Calculated properties

* TaW4Mo (P-3m1): GGA-PBEsol (remark: without LO-TO splitting) highest zone-center phonon frequency 248 cm-1
* CaCdBr₂ (No. 166): DFT-LDA formation energy -1.48 eV/atom
* Be2HgZn3Te6 (P3m1): r²SCAN lowest optical phonon at the zone centre (negative if imaginary) 19.16 cm⁻¹
* Nb₃Mo (No. 123): HSE formation energy -0.04 eV/atom